Crystal	Case	Theory	Remark	Result
hydroxylated monoclinic ZrO2(001), with 7.5 bridging OH per nm²	etch step *Zr + *OH + HF(g) + NH3(g) → *Zr-F + H2O(g) + NH3(g) (HF turning OH into H2O, with NH3 as the proton's relay), 1.07 nm² cell	RPBE//r2SCAN+rVV10	not checked against measurements; other bonds change too	energy of reaction for the most favourable site examined, with reactants and products at infinite separation -0.59 eV
amorphous-phase ZnSnO3	reaction Zn-O + H2 → Zn-H + H-O of one molecule with one Zn-O bond, attack at Zn 4-fold coordinated by O, leaving O 3-fold coordinated by Zn at 97° and 101° to the reacting bond, one 1.88 Å bond chosen for low product energy	PBE0-D3(BJ) on r2SCAN+rVV10 geometries	the same calculation in r2SCAN+rVV10 missed its lab check on reaction energies; a learned potential made the glass; other bonds change too; the search is unsure in glasses with a metal; reducing the cations instead may be far more favourable; the molecule falls apart with no barrier	reaction energy ΔE referenced to the isolated molecule and the bare glass, negative if favorable 0.21 eV
reaction HfH(cyclo[CCHCHCHCH])(Cp)* → HfH(cyclo[CCHCHCHCH])* + (Cp)* on Hf/N-terminated HfN(100)	-	r2SCAN+rVV10//rev-vdW-DF2	this method puts whole depositions too far uphill	energy of reaction with all species adsorbed separately 0.49 eV
P-doped amorphous SiO2 (PSG) with eight Si atoms for every P atom (simulation cell Si32P4O74)	reaction P=O + H2 → P(H)-OH of one molecule with one P=O bond, one typical site, bond length 1.45 Å, first shell of attacked P: O at 1.45, 1.55, 1.58, 1.58 Å, first shell of double-bonded O: 1 P	r2SCAN+rVV10	this method missed its lab check on reaction energies; the glass is a bond-switching model	reaction energy ΔE referenced to the isolated molecule and the bare glass, negative if favorable 0.68 eV
amorphous-phase InGaZnO4	reaction In-O + H2 → In-H + H-O of one molecule with one In-O bond, at one 2.2 Å bond chosen for a low-lying TS, where the attacked In has 5 O neighbors and the leaving O has 2 Zn and 2 In, at 103°, 104° and 105° to the bond	r2SCAN on r2SCAN+rVV10 geometries	the same calculation in r2SCAN+rVV10 missed its lab check on reaction energies; a learned potential made the glass; other bonds change too; the search is unsure in glasses with a metal; reducing the cations instead may be far more favourable; includes a lasting rearrangement of the glass	reaction energy ΔE referenced to the isolated molecule and the bare glass, negative if favorable 0.00 eV
the reaction CH3NCH2* → CH3NCH* + H* on Co/Si-terminated CoSi2(110)	-	r2SCAN+rVV10//rev-vdW-DF2	not checked against measurements	energy of reaction with all species adsorbed separately 0.03 eV
Si2H6* → 2 SiH3* on Si-terminated C54 TiSi2(111) with 1.7 C6H6/nm² preadsorbed	1.82 nm² of surface per periodic cell	r2SCAN+rVV10//rev-vdW-DF2	not checked against measurements; an adsorbed state may be short-lived; it may split as it lands	energy of reaction with all species adsorbed separately -0.35 eV
N2O* → N2* + O* on Ru(0001) already carrying 9.8 × 10¹⁴ CO/cm²	1.02 nm² of surface per periodic cell	rev-vdW-DF2	not checked against measurements	energy of reaction with all species adsorbed separately -2.71 eV